Simulation summary

Within mBEEF, the (10-10) face of VRu3 (space group P63/mmc, #194) (14.0 Å thick layer) is found to have a work function of 4.65 eV.
The (100) face of Zn2Cr3O8 (space group C2/m, #12) (14.2 Å thick layer) was studied in HSE06, where its net magnetic moment equals 0.46 μB per atom.
A mercury substitutional on sodium in CsNaSe (space group P4/nmm, #129) (1-in-8 replacement) was studied in rev-vdW-DF2 (remark: doubtful: it includes the strain energy of another functional's geometry), where its substitution energy equals 1.80 eV.
A neutral manganese-site vacancy in MnAl5 (space group P-62m, #189) (supercell of 36 atoms, under manganese-rich conditions) was studied in BEEF-vdW (remark: doubtful: it includes the strain energy of another functional's geometry), where its formation energy equals 2.79 eV.
A tungsten substitutional on molybdenum in vanadyl molybdate (VMoO5) (space group P4/n, #85) (1-in-4 replacement) was studied in PBEsol+U, where its largest spin moment on one atom equals 0.993 μB.
Within MS0, a neutral rhodium-site vacancy (next to 6 Rh and 8 Sc) in Sc4Rh5In (space group P4/mmm, #123) (40-site supercell, all Δμ = 0 relative to the elemental phases) (remark: doubtful: it includes the strain energy of another functional's geometry) is found to have a formation energy of 2.72 eV.
A lead substitutional on arsenic in BaScAs (space group P4/nmm, #129) (1-in-8 replacement) was studied in TM, where its substitution energy equals 2.03 eV.
A mercury substitutional on gallium in Mn3GaC (space group R-3m, #166) (1-in-7 replacement) was studied in r2SCAN, where its substitution energy equals 0.27 eV.
The (10-11) face of Y4SeS2 (space group R-3m, #166) (13.3 Å thick layer) was studied in PBEsol, where its theoretical band gap equals 0.00 eV.
Within PET-OMAD-S (machine-learned potential), GaAl3N3As (space group P3m1, #156) is found to have a volume of 13.1 Å³ per atom.
Within r2SCAN, the (100) face of FrK2CrO4 (space group I-42m, #121) (15.9 Å thick layer) is found to have a net magnetic moment of 0.12 μB per atom.
Within GW (G₀W₀@r2SCAN), a copper substitutional on calcium in fluorite calcium fluoride (1-in-8 replacement) is found to have a theoretical widest gap near the Fermi level of 6.126 eV and a theoretical gap between filled and empty levels of 6.126 eV. As measured, undoped CaF2 (Fm-3m) has a band gap of 12.0 eV (approximate value).
Within N12, a sodium substitutional on barium in rhombohedral barium titanium oxide (1-in-9 replacement) (remark: doubtful) is found to have a net spin moment of the cell of 0.999 μB.
Within PBEsol, Cu2CdSiS2Te2 (space group Fmm2, #42) is found to have a volume of 22.7 Å³ per atom.
Within HSE06, the (100) face of Ti2NbB4 (space group Immm, #71) (7.6 Å thick layer) (remark: doubtful: it includes the strain energy of another functional's geometry) is found to have a surface energy of 3.68 J/m².
BaSrNCl (space group R3m, #160) was studied in TASK, where its theoretical widest gap near the Fermi level equals 2.659 eV and its theoretical gap between filled and empty levels equals 2.659 eV.